Computed values

1. NiPtZnAl (space group P4mm): DFT (r2SCAN) nearest neighbours (Ni–Al) 2.46 Å, nearest neighbours (Ni–Zn) 2.51 Å, nearest neighbours (Pt–Al) 2.61 Å
2. hexagonal Sc10Sn3Te3 (space group P-62m, #189): DFT (r2SCAN) nearest neighbours (Sc–Sn) 2.87 Å, nearest neighbours (Sc–Te) 2.87 Å, nearest neighbours (Sc–Sc) 2.96 Å
3. FePtCl6·6H2O (space group P-1): r2SCAN+U+rVV10 nearest neighbours (O–H) 0.97 Å, nearest neighbours (Fe–O) 2.10 Å, nearest neighbours (H–Cl) 2.25 Å, nearest neighbours (Pt–Cl) 2.33 Å
4. BaCa3Ir (space group Pm-3m): DFT (r2SCAN) nearest neighbours (Ca–Ir) 2.84 Å, nearest neighbours (Ba–Ca) 4.02 Å
5. C14H10F4N2O4 (space group P-1): r2SCAN+rVV10 nearest neighbours (H–O) 1.03 Å, nearest neighbours (C–H) 1.08 Å, nearest neighbours (C–O) 1.22 Å, nearest neighbours (C–F) 1.32 Å, nearest neighbours (C–N) 1.33 Å, nearest neighbours (C–C) 1.38 Å
6. rhombohedral Li4TmY3Te8 (space group R-3m, #166): r2SCAN+rVV10 nearest neighbours (Li–Te) 3.02 Å, nearest neighbours (Tm–Te) 3.04 Å, nearest neighbours (Y–Te) 3.07 Å
7. orthorhombic Cs3AgO2 (space group Pnnm, #58): r2SCAN+rVV10 nearest neighbours (Ag–O) 2.02 Å, nearest neighbours (Cs–O) 2.85 Å
8. tetragonal MoPt6Cu (space group P4/mmm, #123): DFT (r2SCAN) nearest neighbours (Mo–Pt) 2.73 Å, nearest neighbours (Pt–Pt) 2.73 Å, nearest neighbours (Pt–Cu) 2.77 Å
9. triclinic Fr3Pu2Cl8 (space group P-1, #2): r2SCAN+rVV10 nearest neighbours (Pu–Cl) 2.76 Å, nearest neighbours (Fr–Cl) 3.39 Å
10. orthorhombic LaCoNb2N4 (space group Cmcm, #63): DFT (r2SCAN) nearest neighbours (Co–N) 1.92 Å, nearest neighbours (Nb–N) 2.09 Å, nearest neighbours (La–N) 2.42 Å
11. monoclinic Eu2YTaO6 (space group P21/c, #14): DFT (r2SCAN) nearest neighbours (Ta–O) 2.00 Å, nearest neighbours (Y–O) 2.24 Å, nearest neighbours (Eu–O) 2.46 Å
12. LaYPdAg (space group F-43m): DFT (r2SCAN) nearest neighbours (La–Pd) 3.17 Å, nearest neighbours (Y–Ag) 3.17 Å, nearest neighbours (Y–Pd) 3.17 Å
13. monoclinic Y6BiP3Se2 (space group C2/m, #12): DFT (r2SCAN) nearest neighbours (Y–P) 2.77 Å, nearest neighbours (Y–Se) 2.95 Å, nearest neighbours (Y–Bi) 3.04 Å
14. BaIrIn4 (space group Pmma): DFT (r2SCAN) nearest neighbours (Ir–In) 2.61 Å, nearest neighbours (Ba–Ir) 3.40 Å
15. LiAl(SO4)2 (space group C2/m): DFT (r2SCAN) nearest neighbours (S–O) 1.43 Å, nearest neighbours (Al–O) 1.84 Å, nearest neighbours (Li–O) 1.95 Å
16. tetragonal Hf2TiAlN (space group P4/mmm, #123): DFT (r2SCAN) nearest neighbours (Ti–N) 2.01 Å, nearest neighbours (Hf–N) 2.22 Å, nearest neighbours (Hf–Al) 3.00 Å